marcasite-type As2Ru by HSE06@PBE => calculated bandgap 0.94 eV; vs experiment: optical gap = 0.8 eV (300 K, direct, approximate)
ordered AlP0.5As0.5 in P3m1, sheared by +2.4% between the [0001] and [1-100] axes by GLLB-SC => hole effective mass m_h* harmonically averaged over directions 0.411 mₑ